Calculations on an O atom (bonded to 2 In and 1 Ga; 3.11 Å from the defect) at an O vacancy holding one H (charge +1; as H on metal; the missing O was bonded to 1 In, 1 Ga and 1 Zn; nearest metals Ga at 1.6 Å, Zn at 2.1 Å, In at 2.5 Å, Zn at 3.0 Å and In at 3.6 Å) in low-density a-InGaZnO4 (ρ = 5.24 g/cm³) with r2SCAN meta-GGA (remark: not checked against measurements; a learned potential made the glass; without the cell's charged background, about 0.2 eV higher per unit of positive charge; with the core hole its sign may differ) yield a ΔEB(O 1s, initial state) with respect to the pristine-film O average of 0.01 eV and a ΔEB(O 1s, initial state) with respect to the same site in the defect-free cell of 0.14 eV.